Calculated properties

| compound | space group | case | lab value | functional | remark | static dielectric constant |
|---|---|---|---|---|---|---|
| Pt<sub>2</sub>SrBaO<sub>6</sub> | Amm2 | - | - | DFT-PBEsol | doubtful | 14.0 |
| ZrSnO4 | C2/c | - | - | DFT (r2SCAN) | - | 21.5 |
| orthorhombic InYO<sub>3</sub> | - | 3 GPa | InYO3 (hexagonal, P63cm) at ambient pressure: static permittivity = 10 (298 K, impedance analysis) | DFT-PBEsol | - | 41.0 |
| Nb<sub>2</sub>LiNaO<sub>4</sub> | P-6m2 | m/n superlattice, m = 2, n = 2 | - | DFT-PBEsol | - | 12.6 |
| ordered Mg<sub>0.75</sub>Cd<sub>0.25</sub>S | R-3m | - | - | DFT-PBEsol | - | 18.0 |
| LuSrBaAsO<sub>6</sub> | F-43m | - | - | DFT (r2SCAN) | - | 22.2 |
| LiNbO3-type TiZnO<sub>3</sub> | R3c | - | TiZnO3 (R-3): static permittivity = 20 (at 1 MHz) | DFT (r2SCAN) | - | 33.5 |
| ordered Sr<sub>0.5</sub>Ca<sub>0.5</sub>O | P4/mmm | - | - | DFT (r2SCAN) | - | 24.5 |
| TeSe<sub>3</sub>O<sub>12</sub> | P2 | under +1.5% shear between [001] and [010] | - | DFT (r2SCAN) | - | 12.7 |
| Ca2PdO4 | Cmmm | - | - | r²SCAN+D3(BJ) | - | 10.2 |
| NbLaMg<sub>2</sub>O<sub>6</sub> | R3 | - | - | DFT-PBEsol | - | 20.2 |
| LaCO<sub>3</sub>F | P-62m | under +3.6% shear between [0001] and [11-20] | - | DFT (r2SCAN) | - | 13.1 |
| Ga<sub>2</sub>ZnSiN<sub>4</sub> | I-42m | - | - | r²SCAN+D3(BJ) | - | 9.4 |
| BaSrMgAs2 | Cmc21 | - | - | DFT-PBEsol | doubtful | 16.8 |
| K3RbGe2As4 | Cm | -2% uniaxial strain along [100] | - | DFT (r2SCAN) | doubtful | 10.7 |
| Cs4MoWO4S4 | C2 | - | - | DFT-PBEsol | - | 6.4 |